First-principles data

* Al4YLi in P-3m1, No. 164: DFT-PBEsol lowest optical phonon frequency at Γ (imaginary shown as negative) 121.1 cm⁻¹, ρ_ab (phonon-limited, 300 K) 30.04 uOhm cm, c-axis ρ_e-ph at 300 K 49.84 uOhm cm, electron-phonon interaction constant lambda 0.354, electronic MFP λ_e (T = 300 K) 6.182 nm
* V3C2Si in P63/mmc: PET-MAD-S 1.6 (machine-learned potential) lowest optical phonon frequency at Γ (imaginary shown as negative) 84.13 cm⁻¹
* NaTlTeBr4Cl2 in C2, No. 5: DFT-PBEsol lowest optical phonon frequency at Γ (imaginary shown as negative) 10.60 cm⁻¹, average electronic part of the relative permittivity 4.349, zero-frequency electronic refractive index (directional average) 2.085
* CN in Pnnm, No. 58, +0.5% uniaxial strain along [010]: DFT-PBEsol lowest optical phonon frequency at Γ (imaginary shown as negative) 292.1 cm⁻¹